compound; theory; remark; electronic dielectric constant; static dielectric constant
melt-quenched amorphous Hf₀.₅₃La₀.₃₈Zr₀.₀₉O₀.₉₈₂N₀.₅₅₂; r2SCAN+rVV10; a learned potential made the glass; 5.30; 25.9
melt-quenched amorphous (ZnO)₀.₆₂₄(In₂O₃)₀.₁₂₇(SnO₂)₀.₂₂(Ga₂O₃)₀.₀₂₉; r2SCAN+rVV10; a learned potential made the glass; 4.32; 14.6
melt-quenched amorphous (SnO₂)₀.₇₇₉(MgO)₀.₁₉₅(Ga₂O₃)₀.₀₂₆; r2SCAN+rVV10; a learned potential made the glass; 4.05; 14.1
melt-quenched amorphous (SiO₂)₀.₇₈(Na₂O)₀.₁₆₅(P₂O₅)₀.₀₅₅; r2SCAN+rVV10; a learned potential made the glass; 2.20; 5.20
melt-quenched amorphous Si₀.₇₅Al₀.₂₅O₀.₇₆₈N₀.₇₃₈; r2SCAN+rVV10; a learned potential made the glass; 3.20; 6.91
amorphous Sn77Zr23 oxide; r2SCAN+rVV10; a learned potential made the glass; 4.32; 16.7
melt-quenched amorphous B₅₇N₃₁H₁₂ (at.%, 2.640 g/cm3); r2SCAN+rVV10; a learned potential made the glass; 7.92; 12.1
melt-quenched amorphous Al₀.₅₆Hf₀.₄₄O₁.₄₀₅N₀.₂₁; r2SCAN+rVV10; a learned potential made the glass; 3.89; 15.7